When Rh substituting for Si (4-fold site) in γ-Si3N4 (space group Fd-3m) (4.17% Rh) is calculated with LAK, the total magnetic moment per cell is 1 μB and the largest atomic spin magnetic moment is 0.617 μB.

When Zn substituting for Cu in Cu2CoSnSe4 (space group I-42m) (1 in 8) is calculated with PBEsol (remark: doubtful), the total magnetic moment per cell is 0.000 μB and the largest atomic spin magnetic moment is 1.806 μB.

We ran TASK on a neutral C-on-B antisite in RbBC4N4 (space group I41/a) (40-atom cell) and found that its total magnetic moment per cell is 0.995 μB and its largest atomic spin magnetic moment is 0.078 μB.

When a P substitutional on Se (P(Se)) (next to 2 Pt and 1 Te) in ordered PtS0.5SeTe0.5 (space group P2_1, #4) (6.25% P) is calculated with r2SCAN+rVV10, the total magnetic moment per cell is 1 μB and the largest atomic spin magnetic moment is 0.227 μB.

When Ca substituting for Sn in 4H-SnS2 (space group P63mc) (1 in 8) is calculated with rVV10+SOC (remark: doubtful), the total magnetic moment per cell is 0.921 μB, the largest atomic spin magnetic moment is 0.088 μB and the maximum absolute local orbital moment is 0.004 μB.

We ran r2SCAN+D3(BJ)-ATM on a Ge substitutional on Bi (Ge(Bi)) (6-fold site) in ordered BiSeCl0.5I0.5 (space group P3m1, #156) (1 in 8) and found that its total magnetic moment per cell is 1 μB and its largest atomic spin magnetic moment is 0.233 μB.

We ran r2SCAN+D3(BJ)-ATM on a neutral Cd vacancy (V(Cd)) in ordered RbMg0.5Cd0.5F3 (space group P4/mmm, #123) (40-atom cell) (remark: doubtful: the moment doesn't fit the electron count, so bands are partly filled on this k-mesh) and found that its total magnetic moment per cell is 1.333 μB and its largest atomic spin magnetic moment is 0.239 μB.

We ran HISS on a neutral Cd vacancy (V(Cd)) (site 4 of 6) in Cd6STe5 (space group P3m1, #156) (36-atom cell) (remark: doubtful) and found that its total magnetic moment per cell is 0.368 μB and its largest atomic spin magnetic moment is 0.085 μB.

We ran PBEsol on a Co substitutional on Zr (Co(Zr)) in zirconium germanate (space group I4_1/a, #88) (10% Co) and found that its total magnetic moment per cell is 5 μB and its largest atomic spin magnetic moment is 3.070 μB.

When neutral antisite Mg on the Ge sublattice (Mg(Ge)) in MgAg2GeTe4 (space group I-42m, #121) (32-atom cell) is calculated with r²SCAN (remark: doubtful: the moment doesn't fit the electron count, so bands are partly filled on this k-mesh), the total magnetic moment per cell is 0.686 μB and the largest atomic spin magnetic moment is 0.053 μB.

We ran r²SCAN on a neutral Zn vacancy (V(Zn)) (next to 1 As and 3 Br) in Zn3AsBr2I (space group Pm, #6) (28-atom cell) (remark: doubtful: the moment doesn't fit the electron count, so bands are partly filled on this k-mesh) and found that its total magnetic moment per cell is 1.63 μB and its largest atomic spin magnetic moment is 0.499 μB.

When a Cd substitutional on Cu (Cd(Cu)) in RbCuO (space group I4/mmm, #139) (1 in 12) is calculated with AM05, the total magnetic moment per cell is 0.913 μB and the largest atomic spin magnetic moment is 0.132 μB.

When Mn substituting for Mg in Mg2PdZn5 (space group I4/mmm) (1 in 8) is calculated with HSE06 (remark: doubtful), the total magnetic moment per cell is 4.221 μB.

When a Cu substitutional on Zn (Cu(Zn)) (site 2 of 7) in ordered Mg0.125Zn0.875S0.5Se0.5 (space group P1, #1) (1 in 14) is calculated with LDA (remark: doubtful), the total magnetic moment per cell is 0.222 μB and the largest atomic spin magnetic moment is 0.071 μB.

We ran MGGAC on a Sb substitutional on Si (Sb(Si)) in BaZn2Si2O7 (space group Cmcm, #63) (1 in 4) and found that its total magnetic moment per cell is 1 μB and its largest atomic spin magnetic moment is 0.203 μB.

When a Pb substitutional on P (Pb(P)) (site 1 of 2) in calcium monophosphide (space group P-62m, #189) (1 in 18) is calculated with r²SCAN (remark: doubtful), the total magnetic moment per cell is 0.500 μB and the largest atomic spin magnetic moment is 0.073 μB.

We ran LDA on a neutral Ga vacancy (V(Ga)) (site 4 of 7) in ordered Ga0.875Al0.125Te0.125Se0.875 (space group P3m1, #156) (48-atom cell) (remark: doubtful) and found that its total magnetic moment per cell is 0.000 μB and its largest atomic spin magnetic moment is 0.000 μB.

We ran r2SCAN+rVV10 on a neutral interstitial F atom (F(i)) in Bi2InSb3Te9 (space group P3m1, #156) (45-atom cell) (remark: doubtful: the moment doesn't fit the electron count, so bands are partly filled on this k-mesh) and found that its total magnetic moment per cell is 0.515 μB and its largest atomic spin magnetic moment is 0.104 μB.

We ran r²SCAN on a N substitutional on O (N(O)) in a sheet of MoTlOCl4 (1 in 4) and found that its total magnetic moment per cell is 3 μB and its largest atomic spin magnetic moment is 0.478 μB.

We ran WC on P substituting for O in layered LiCrO2 (space group R-3m) (1 in 14) (remark: not the ground state) and found that its total magnetic moment per cell is 20 μB and its largest atomic spin magnetic moment is 2.677 μB.

We ran vdW-DF2 on a Zn substitutional on Ga (Zn(Ga)) in K2LiGaAs2 (space group Cmce, #64) (1 in 4) (remark: doubtful) and found that its total magnetic moment per cell is 0.346 μB and its largest atomic spin magnetic moment is 0.022 μB.

We ran PBEsol on K substituting for Sr (8-fold site) in Sr3SiO5 (space group I4/mcm) (1 in 12) and found that its total magnetic moment per cell is 1 μB and its largest atomic spin magnetic moment is 0.268 μB.

When a Zn substitutional on In (Zn(In)) in a sheet of In2Po5 (1 in 10) is calculated with HSE06 (remark: doubtful), the total magnetic moment per cell is 1 μB.

When neutral antisite Nb on the Al sublattice (Nb(Al)) in aluminum niobate (space group P2/c, #13) (48-atom cell) is calculated with SCAN, the total magnetic moment per cell is 2 μB and the largest atomic spin magnetic moment is 0.900 μB.

We ran r2SCAN+rVV10 on Co substituting for Au in CaYAuSeTe2 (space group Cmcm) (1 in 6) and found that its total magnetic moment per cell is 2 μB and its largest atomic spin magnetic moment is 1.865 μB.

We ran r2SCAN+rVV10 on Fe substituting for Cu in wurtzite-stannite Cu2ZnGeS4 (space group Pmn21) (1 in 8) and found that its total magnetic moment per cell is 3 μB and its largest atomic spin magnetic moment is 2.776 μB.

We ran r²SCAN on a neutral Mg vacancy (V(Mg)) (site 1 of 3) in Mg3CdZn2Se6 (space group Cm, #8) (36-atom cell) (remark: doubtful: the moment doesn't fit the electron count, so bands are partly filled on this k-mesh) and found that its total magnetic moment per cell is 1.873 μB and its largest atomic spin magnetic moment is 0.264 μB.

When a neutral interstitial B atom (B(i)) in Co3Pd (space group P4/mmm, #123) (32-atom cell) is calculated with PBEsol (remark: doubtful), the total magnetic moment per cell is 41.22 μB.

When a neutral Mg vacancy (V(Mg)) in MgAl2Se4 (space group I-4, #82) (35-atom cell) is calculated with r²SCAN, the total magnetic moment per cell is 2 μB and the largest atomic spin magnetic moment is 0.253 μB.

When a Ru substitutional on Si (Ru(Si)) in pyrite-type SiN2 (25% Ru) is calculated with TASK (remark: doubtful: the moment doesn't fit the electron count, so bands are partly filled on this k-mesh), the total magnetic moment per cell is 1.886 μB and the largest atomic spin magnetic moment is 1.471 μB.

When neutral antisite Bi on the Cd sublattice (Bi(Cd)) (next to 6 S) in CdBiS2Cl (space group C2/m, #12) (30-atom cell) is calculated with M05 (remark: doubtful), the total magnetic moment per cell is 1 μB.

When a neutral Mg vacancy (site 1 of 2) in Mg2Sn3ZnO6 (space group Pm) (24-atom cell) is calculated with LDA, the total magnetic moment per cell is 0.003 μB and the largest atomic spin magnetic moment is 0.000 μB.